DFT results

gaseous GaH(OH), name: hydrido(hydroxo)gallium | ωB97M-V//ωB97X-D3(BJ) | Ga 4p character of the orbital vacated on vertical ionization: 34 % | Ga 4s character of the orbital vacated on vertical ionization: 30 % | H 1s character of the orbital vacated on vertical ionization: 16 % | O 2p character of the orbital vacated on vertical ionization: 13 % | fraction of the vertically ionized orbital outside the occupied free-atom shells: 7 % | rms radius of the orbital vacated by ionization without geometry relaxation: 1.7 Å
gaseous GaH(OEt), name: ethoxohydridogallium | ωB97M-V//ωB97X-D3(BJ) | Ga 4p character of the orbital vacated on vertical ionization: 34 % | Ga 4s character of the orbital vacated on vertical ionization: 28 % | H 1s character of the orbital vacated on vertical ionization: 16 % | O 2p character of the orbital vacated on vertical ionization: 14 % | fraction of the vertically ionized orbital outside the occupied free-atom shells: 7 % | rms radius of the orbital vacated by ionization without geometry relaxation: 1.8 Å